First-principles data

Task: estimate the DFT-LDA result for C54 TiSi2 (space group Fddd) (remark: doubtful: it includes the strain energy of another functional's geometry).
Answer: formation energy -0.6 eV/atom
Measurements on it find a formation enthalpy of -42.9 kcal/mol, or -0.62 eV/atom (orthorhombic).